formula & space group & system & method & remark & defect formation energy with E$_{F}$ halfway between the VBM and CBM [eV] \\
\hline
BaZnF$_{4}$ & Cmc2$_{1}$ & $\mathrm{Li_{Zn}}$, Δμ at the growth limit of lowest defect ΔH$_{f}$ & r2SCAN with HSE06 band edges & further charges may be stable & -1.33 \\
KBi$_{2}$CuS$_{4}$ & Cmc2$_{1}$ & $\mathrm{Fe_{Cu}}$, Δμ at the growth limit of lowest defect ΔH$_{f}$ & r2SCAN with HSE06 band edges & further charges may be stable & 0.61 \\
Cd3ZnTe4 & P-43m & In on Cd's site, in the growth that favours it most & r2SCAN+rVV10 with HSE06 band edges & - & 0.07 \\
BaNbSbO$_{6}$ & P$\bar{3}$1c & $\mathrm{H_{i}}$, Δμ at the growth limit of lowest defect ΔH$_{f}$ & r2SCAN with HSE06 band edges & further charges may be stable & -0.43 \\